Within DFT (PBEsol), a bromine-for-tellurium substitution (BrTe) (site 2 of 2) in monoclinic TeSe (#5) (doped with 16.7% bromine) is found to have a unit cell dimension a of 13.11 Å, a unit-cell parameter b of 4.247 Å, a cell length c of 7.207 Å, a mean distance between the dopant and its 2 nearest neighbours of 3.032 Å and a relative change in volume per atom of 0.742 %. Within DFT (PBE), rhombohedral ZnCd5S2Se4 (#146) (remark: doubtful: it includes the strain energy of another functional's geometry) is found to have a mixing energy relative to Cd3SSe2 and Zn3SSe2 in the R3 structure of 1.615 meV/atom.